DFT-LDA run on Gd-doped layered hexagonal Al0.67Sc0.33N (16.7% of cation sites, layers held flat), σ = 0, single SQS configuration, Al24Sc16Gd8N48 (remark: not checked against measurements) finished: energy relative to the wurtzite phase = 75.6 meV per formula unit